Simulation summary

| Compound | Symmetry | Case | Method | Result |
|---|---|---|---|---|
| CdHgSTe | #160 | neutral Cd-on-Hg antisite (next to 3 S and 1 Te), 32 atoms per supercell | r2SCAN | mean outward shift of the defect site's first shell of neighbours -0.020 Å; largest shift of a host atom 0.038 Å |
| La2Co4Ge3P | #99 | La-site Y (next to 8 Co, 6 Ge, 4 La and 4 P), 1 of 6 replaced | PBEsol+DMFT | largest lasting moment of a d shell in the paramagnet 0.403 μB; largest instantaneous moment of a d shell 1.435 μB |